Calculations on LuDyFe$_{4}$ [F$\bar{4}$3m] (+2.4% isotropic strain within the (001) plane) with SCAN yield an electronic DOS in a window of about ±0.2 eV centered on the Fermi energy of 0.890 states/eV per atom, a spin polarization ratio near the Fermi energy of -36.69 % and a maximum atom-resolved spin moment of 5.432 μB. Calculations on NiCd$_{4}$ [I4/mmm] with r2SCAN meta-GGA yield an electronic DOS in a window of about ±0.2 eV centered on the Fermi energy of 0.454 states/eV per atom. Calculations on Pd$_{2}$Au [Cmcm] (under 8 GPa) with DFT-LDA yield an electronic DOS in a window of about ±0.2 eV centered on the Fermi energy of 1.204 states/eV per atom. With rSCAN, we obtain for rock-salt ScAs [Fm-3m] an electronic DOS in a window of about ±0.2 eV centered on the Fermi energy of 0.110 states/eV per atom. Calculations on VNbO$_{4}$ [I$\bar{4}$m2] (+1% isotropic strain within the (001) plane) with DFT-LDA yield an electronic DOS in a window of about ±0.2 eV centered on the Fermi energy of 0.666 states/eV per atom, a spin polarization ratio near the Fermi energy of 90.10 % and a maximum atom-resolved spin moment of 1.304 μB. Calculations on VPtSi [F$\bar{4}$3m] with DFT (PBEsol) yield an electronic DOS in a window of about ±0.2 eV centered on the Fermi energy of 0.797 states/eV per atom, a ⟨v$_{F}$⟩ of 1.729 10⁵ m/s, a spin polarization ratio near the Fermi energy of 94.57 %, a maximum atom-resolved spin moment of 1.005 μB, a direction-averaged Drude plasma frequency of 2.231 eV and a ρ × λ (directional average) of 19.95 10⁻¹⁶ Ω m². With DFT (PBEsol), we obtain for Ti$_{2}$Ta$_{2}$NbCo$_{5}$ [P4/mmm] (+1.5% isotropic strain within the (110) plane) an electronic DOS in a window of about ±0.2 eV centered on the Fermi energy of 1.116 states/eV per atom and an average in-plane stress (tensile positive) of 2.359 GPa. Calculations on Ni$_{5}$Zn$_{4}$Ga [P4/m] (-3.6% strain applied along the [001] axis) with DFT-LDA yield an electronic DOS in a window of about ±0.2 eV centered on the Fermi energy of 0.450 states/eV per atom. With DFT (PBE), we obtain for SnCuPF [P4/mmm] an electronic DOS in a window of about ±0.2 eV centered on the Fermi energy of 0.151 states/eV per atom and a ⟨v$_{F}$⟩ of 11.65 10⁵ m/s. Calculations on RuNiCu$_{2}$ [P4/mmm] with DFT-LDA yield an electronic DOS in a window of about ±0.2 eV centered on the Fermi energy of 1.440 states/eV per atom, a ⟨v$_{F}$⟩ of 2.069 10⁵ m/s, a spin polarization ratio near the Fermi energy of -41.37 % and a maximum atom-resolved spin moment of 0.674 μB. Calculations on TiIrCoAl [Pmmm] with LDA (VWN) yield an electronic DOS in a window of about ±0.2 eV centered on the Fermi energy of 0.659 states/eV per atom, a ⟨v$_{F}$⟩ of 2.889 10⁵ m/s, a spin polarization ratio near the Fermi energy of 10.04 % and a maximum atom-resolved spin moment of 0.606 μB. Calculations on SrCaAl$_{4}$Si$_{4}$ [P2/m] (-1% isotropic strain within the (001) plane) with RPBE (remark: doubtful) yield an electronic DOS in a window of about ±0.2 eV centered on the Fermi energy of 0.092 states/eV per atom. With DFT (PBE), we obtain for CuIn$_{2}$Sn$_{2}$ [C2/c] (-3% strain applied along the [010] axis) an electronic DOS in a window of about ±0.2 eV centered on the Fermi energy of 0.406 states/eV per atom. With DFT (PBEsol), we obtain for CoNiSi$_{4}$ [P4/mmm] (-3% isotropic strain within the (001) plane) an electronic DOS in a window of about ±0.2 eV centered on the Fermi energy of 0.180 states/eV per atom and an average in-plane stress (tensile positive) of -6.904 GPa. With r2SCAN meta-GGA, we obtain for MgNiZn [Imma] (at 3 GPa) an electronic DOS in a window of about ±0.2 eV centered on the Fermi energy of 0.407 states/eV per atom. With DFT (PBE), we obtain for δ′-NbN [P63/mmc] an electronic DOS in a window of about ±0.2 eV centered on the Fermi energy of 0.199 states/eV per atom and a ⟨v$_{F}$⟩ of 4.723 10⁵ m/s. Calculations on Ag$_{7}$In$_{3}$ [P3m1] (+1.6% strain applied along the [0001] axis) with PBE+D3(BJ) yield an electronic DOS in a window of about ±0.2 eV centered on the Fermi energy of 0.341 states/eV per atom. With PBE+D3(BJ), we obtain for Ga$_{2}$S$_{2}$Se [P$\bar{3}$m1] (under 1.5 GPa) an electronic DOS in a window of about ±0.2 eV centered on the Fermi energy of 0.414 states/eV per atom. Calculations on Pt$_{3}$SSe$_{5}$ [P3m1] (+2% isotropic strain within the (0001) plane) with DFT-LDA yield an electronic DOS in a window of about ±0.2 eV centered on the Fermi energy of 0.231 states/eV per atom, an elastic strain energy of 7.740 meV/atom and an average in-plane stress (tensile positive) of 3.321 GPa. Calculations on Cd$_{4}$SnS$_{3}$Te$_{2}$ [I4mm] with TPSS yield an electronic DOS in a window of about ±0.2 eV centered on the Fermi energy of 0.168 states/eV per atom. With DFT (PBEsol), we obtain for Ir4CoAl3 [P3m1] an electronic DOS in a window of about ±0.2 eV centered on the Fermi energy of 0.629 states/eV per atom, a spin polarization ratio near the Fermi energy of -6.01 % and a maximum atom-resolved spin moment of 0.990 μB. Calculations on LiAg [Cmcm] with TPSS yield an electronic DOS in a window of about ±0.2 eV centered on the Fermi energy of 0.276 states/eV per atom and a ⟨v$_{F}$⟩ of 9.557 10⁵ m/s. With DFT-LDA, we obtain for TiWVC2 [R3m] (+2.4% biaxial strain in the (0001) plane) an electronic DOS in a window of about ±0.2 eV centered on the Fermi energy of 0.430 states/eV per atom. Calculations on ZrVMn [Imma] with DFT (PBEsol) yield an electronic DOS in a window of about ±0.2 eV centered on the Fermi energy of 0.834 states/eV per atom.